Within vdW-DF3-opt2, As1 Ga3 Se2 Si1 Te1 [P3m1, #156] is found to have a density of 4.89 g/cm³. Within rev-vdW-DF2, ZrAsSe [Immm] is found to have a density of 6.65 g/cm³, an energy above competing phases of -40 meV/atom and a states at Fermi level of 0.13 per eV per atom. Within DFT (r2SCAN), B2 Ir1 Rh1 [P-6m2, #187] is found to have a density of 12.78 g/cm³, an energy above competing phases of 6 meV/atom, a cohesive energy of 6.58 eV/atom and a states at Fermi level of 0.13 per eV per atom. Within DFT (r2SCAN), B4 Np1 O16 Ta3 [C222, #21] is found to have a density of 8.08 g/cm³, an energy above competing phases of 55 meV/atom and a cohesive energy of 6.99 eV/atom. CuMg30AlO32 [P4/mmm] was studied in hybrid DFT (HSE06), where its density equals 3.73 g/cm³ and its energy above competing phases equals 22 meV/atom. BaPrCuFeO5 [P4mm] was studied in r2SCAN+U, where its density equals 6.55 g/cm³ and its energy above competing phases equals -7 meV/atom. Within DFT (r2SCAN), TaW [Cmmm] is found to have a density of 18.01 g/cm³, an energy above competing phases of -6 meV/atom, a cohesive energy of 8.07 eV/atom and a states at Fermi level of 0.67 per eV per atom. Within r2SCAN+rVV10, TiNF [P4/nmm] is found to have a density of 3.93 g/cm³, an energy above competing phases of 38 meV/atom and a cohesive energy of 6.07 eV/atom. Within r2SCAN+U, Co1 Cs2 O4 Sn1 [I-4, #82] is found to have a density of 5.37 g/cm³ and an energy above competing phases of 48 meV/atom. Within r2SCAN+U, perovskite CdVO3 [Pnma, #62] is found to have a density of 6.58 g/cm³ and an energy above competing phases of 45 meV/atom. Within DFT (r2SCAN), Li2InAl [Pmma] is found to have a density of 3.64 g/cm³, an energy above competing phases of 11 meV/atom, a cohesive energy of 2.56 eV/atom and a states at Fermi level of 0.13 per eV per atom. Within DFT (r2SCAN), B6 O12 W1 [R-3, #148] is found to have a density of 3.46 g/cm³, an energy above competing phases of 60 meV/atom and a cohesive energy of 6.60 eV/atom. Within DFT (r2SCAN), SiN2 [Pa-3] is found to have a density of 4.26 g/cm³, an energy above competing phases of 375 meV/atom and a cohesive energy of 5.37 eV/atom. Within DFT (r2SCAN), Na2NiBeGa4As3 [R3m] is found to have a density of 4.83 g/cm³, an energy above competing phases of 142 meV/atom, a cohesive energy of 3.10 eV/atom and a states at Fermi level of 0.24 per eV per atom. Within DFT (r2SCAN), Sc2MoTc3 [P63/mmc] is found to have a density of 7.76 g/cm³, an energy above competing phases of -7 meV/atom, a cohesive energy of 5.67 eV/atom and a states at Fermi level of 0.71 per eV per atom. Nb2Ge [I4/mmm] was studied in DFT-PBEsol, where its density equals 8.49 g/cm³, its energy above competing phases equals 80 meV/atom and its states at Fermi level equals 0.52 per eV per atom. Au3 Cu3 Nb2 Se8 [P222, #16] was studied in DFT (r2SCAN), where its density equals 6.62 g/cm³, its energy above competing phases equals 21 meV/atom and its cohesive energy equals 3.95 eV/atom. B1 Be7 [Fm-3m, #225] was studied in DFT-PBEsol, where its density equals 2.02 g/cm³, its energy above competing phases equals 236 meV/atom and its states at Fermi level equals 0.25 per eV per atom. B6 Ba4 Be2 Cl2 I1 Na1 O18 Zr2 [P42nm, #102] was studied in DFT-PBEsol, where its density equals 4.20 g/cm³. Sc1 Tc2 [I4/mmm, #139] was studied in DFT (r2SCAN), where its density equals 8.32 g/cm³, its energy above competing phases equals 84 meV/atom, its cohesive energy equals 5.75 eV/atom and its states at Fermi level equals 0.49 per eV per atom. Within r2SCAN+rVV10, Cl1 P1 S2 Sn4 [C2, #5] is found to have a density of 4.93 g/cm³, an energy above competing phases of 101 meV/atom and a cohesive energy of 3.51 eV/atom. Within rev-vdW-DF2, N2 O1 Sr1 W1 [P31, #144] is found to have a density of 8.14 g/cm³ and an energy above competing phases of -11 meV/atom. Within DFT (r2SCAN), C5 Mo3 Si1 Zr3 [P63mc, #186] is found to have a density of 7.30 g/cm³, an energy above competing phases of 96 meV/atom, a cohesive energy of 6.92 eV/atom and a states at Fermi level of 0.28 per eV per atom. Cu1 La1 O1 P1 [P4/nmm, #129] was studied in r2SCAN+rVV10, where its density equals 6.15 g/cm³, its energy above competing phases equals 32 meV/atom, its cohesive energy equals 5.67 eV/atom and its states at Fermi level equals 0.37 per eV per atom.